Calculated properties

Mg2VBr6 (C2/m) | r2SCAN+U+rVV10 | shortest V–Br bond length 2.65 Å | shortest Mg–Br bond length 2.67 Å